an interstitial O2 molecule in amorphous In-Ga-Zn oxide (In:Ga:Zn = 4:2:3)
functional: r²SCAN
remark: a learned potential made the glass; not checked against measurements, and a related check on crystals missed
standard deviation among sites neighboring voids of the 0/-2 charge-state transition level: 0.24 eV
standard deviation among sites neighboring voids of the 0/-1 charge-state transition level: 0.19 eV